Simulation summary

optPBE-vdW predicts that rhombohedral Ta₂W₄Nb (R3̄m) has a formation enthalpy of -0.1 eV per atom.